Simulation summary

* Ca2HgBr6 (space group C2/m), neutral bromine vacancy (next to 2 Ca and 1 Hg), 27-atom supercell: rVV10 calculated widest gap near the Fermi level 0.987 eV
* (100) HfRhNiZn surface (space group I-4m2), slab thickness = 8.1 Å: r2SCAN+rVV10 surface energy 2.39 J/m2
* Hf2FeN2 (space group I4/mmm): r2SCAN net magnetic moment 0.29 μB/atom
* Ti5TaAl6 (space group Cmmm): HISS density of states within about 0.4 eV of the Fermi level 0.454 states/eV per atom
* ScNi7 (space group P-6m2), neutral nickel vacancy (site 1 of 3), in the scandium-rich limit, using a cell of 24 atoms: r2SCAN (remark: doubtful: it includes the strain energy of another functional's geometry) formation energy 1.84 eV
* (001) Pd2Au3Sn2 surface (space group C2/m), slab thickness = 7.7 Å: PBEsol surface energy 1.09 J/m2
* FeC6Sn2N6 (space group P-3), nanosheet, 1 ML: r2SCAN+D3(BJ) (remark: doubtful: the result may have an error that comes from the set-up or the analysis) mean electron effective mass 3.52 m_e
* Pd2AgS3 (space group P-3m1), neutral sulfur vacancy, 36-atom simulation cell, with respect to the elemental phases: MACE-MPA-0+D3(BJ) (machine-learned potential) formation energy 1.64 eV
* TaMo7 (space group R-3m), (10-10) surface, 3.9 Å film: PET-OMat-S (machine-learned potential) surface energy 2.84 J/m2
* CrW5B8 (space group C2): MACE-MPA-0 (machine-learned potential) volume 9.4 Å³/atom
* Mg3Rh2PdIn3 (space group P-62m): r2SCAN density of states within about 0.4 eV of the Fermi level 0.421 states/eV per atom
* CrIr2Rh (space group I4/mmm), neutral iridium vacancy, 32-atom supercell: PBEsol+DMFT largest lasting moment of a d shell in the paramagnet 1.521 μB, largest instantaneous moment of a d shell 2.543 μB
* Ca2MgRh2 (space group P4/mbm): PBEsol bulk modulus 67 GPa
* Sr4TaTi3O12 (space group Im-3m), neutral titanium-on-strontium antisite defect, 40-atom simulation cell, with respect to the elemental phases: PBEsol formation energy 5.91 eV
* La3IrPt2 (space group C2/m), zinc substituting for platinum (site 1 of 2), substitution level 1/12: PBEsol density of states within about 0.4 eV of the Fermi level 0.622 states/eV per atom
* Y3Cu4Zn2 (space group C2/m), (010) surface, 6.4 Å film: LDA work function 3.91 eV